Calculations on Sr3Al2TaO9 [P-3m1] with r2SCAN yield a volume of 11.6 Å³/atom.